When copper substituting for hafnium in monoclinic HZO (space group Pc) (polar orthorhombic phase, Hf and Zr in alternate (001) planes, charge -1, spin 1, about C1 symmetry, nucleus: Zr with 7 O at 2.04 to 2.28 Å, 3.5 Å from the atom with the most spin) is calculated with r²SCAN on HSE06 geometries (remark: hardly checked against measurements for such a metal; the isotropic part lacks core polarization; in a test radical the isotropic part was over 25% off the all-electron value), the b(⁹¹Zr) (axial hf coupling, A∥ = a + 2b) is -1.48 MHz.

When a native zirconium interstitial in monoclinic zirconium dioxide (space group P21/c) (charge -1, spin 1/2, about C1 symmetry, nucleus: Zr with 7 O at 2.10 to 2.36 Å and 1 Zr at 2.63 Å, 5.11 Å from the atom with the most spin) is calculated with r²SCAN on HSE06 geometries (remark: hardly checked against measurements for such a metal; the orbital term is left out, and may be large; the isotropic part lacks core polarization; in a test radical the isotropic part was over 25% off the all-electron value), the b(⁹¹Zr) (axial hf coupling, A∥ = a + 2b) is -4.60 MHz.